DFT results

According to HSE06, alpha-cristobalite SiO₂(001) (space group P4₁2₁2) (5.3 Å thick film) has an ionization potential of 9.09 eV. When SiO2 (amorphous) is measured, the ionisation energy is 9.4 eV.
According to LDA, K₂Ag₂GeS₄(001) (space group Fddd) (5.2 Å thick film) has an ionization potential of 5.29 eV.
According to GGA-PBEsol, ordered Ba₀.₅Ca₁.₅Ge(110) (space group Pmc2₁) (8.6 Å thick film) has an ionization potential of 2.45 eV.
According to HSE06, BaCuO₂(101̄0) (space group P3₁21) (6.5 Å thick film) has an ionization potential of 3.34 eV.
According to HISS, K₂LiScCl₆(100) (space group I4/m) (10.3 Å thick film) has an ionization potential of 8.43 eV.
According to SCAN+rVV10, KMgSbCl₆(112̄0) (space group P312) (13.4 Å thick film) has an ionization potential of 7.05 eV.
According to HSE06+D3(BJ), a two-dimensional (2D) nanosheet of ZrSnSSe₃ (space group Pmn2₁) (2-layer-thick film) (remark: doubtful: this k-mesh is coarse for a metal) has an ionization potential of 6.43 eV.
At the SG4 level, Cs₂KRhCl₆(110) (space group Fm3̄m) (14.9 Å thick film) shows an ionization potential of 5.11 eV.
At the HLE17 level, KBiS₂(112̄0) (space group P3̄m1) (8.1 Å thick film) shows an ionization potential of 5.72 eV.
According to HISS, a (010) film of MgCdHgS3 (about 8 Å thick ({100} on the underlying tetragonal axes), with Se for the outermost S) has an ionization potential of 6.37 eV.
At the r²SCAN level, Cs₂InBiI₆(101̄0) (space group R3̄) (10.2 Å thick film) shows an ionization potential of 5.24 eV.
According to HSE06+D3, a two-dimensional (2D) nanosheet of Bi₂Se₂Te (space group R3m) (2-layer-thick film) (remark: doubtful) has an ionization potential of 5.27 eV.
At the GGA-PBEsol level, MgBeZn₂O₄(100) (space group I4̄2m) (4.4 Å thick film) shows an ionization potential of 5.62 eV.
According to GGA-PBEsol, CdHg₂ZnS₄(100) (space group I4̄2m) (8.6 Å thick film) has an ionization potential of 6.22 eV.
According to HSE06, Tl₂Cu₂SnSe₄(110) (space group Fmm2) (4.0 Å thick film) has an ionization potential of 5.73 eV.
According to EV93, Tl₂ZnF₄(100) (space group I4/mmm) (4.1 Å thick film) has an ionization potential of 5.94 eV.
At the r²SCAN level, ordered Hg₀.₆Zn₀.₄Te(112̄0) (space group R3m) (6.7 Å thick film) shows an ionization potential of 5.26 eV.
At the HISS+SOC level, KSrBr₃(110) (space group Cmcm) (12.6 Å thick film) shows an ionization potential of 7.56 eV.
According to HSE06, ordered Cd₀.₈Hg₀.₂Se(100) (space group I4̄m2) (8.6 Å thick film) has an ionization potential of 6.13 eV.
At the HSE06@PBE level, a two-dimensional (2D) nanosheet of SnO₂ (space group P3̄m1) (2-layer-thick film) shows an ionization potential of 9.59 eV. When SnO2 (P42/mnm) is measured, the ionisation energy is 7.9 eV (valence band maximum relative to vacuum).
According to HSE06, Y₂ScN₃(112̄0) (space group P3̄m1) (8.4 Å thick film) has an ionization potential of 3.16 eV.
At the HSE06 level, BaIrPtO₆(112̄0) (space group P312) (10.6 Å thick film) shows an ionization potential of 6.19 eV.
According to r²SCAN+rVV10, ordered InP₀.₅As₀.₅(110) (space group Pca2₁) (10.3 Å thick film) has an ionization potential of 4.87 eV.
According to HSE06, K₂LiInAs₂(110) (space group Cmce) (14.8 Å thick film) has an ionization potential of 3.94 eV.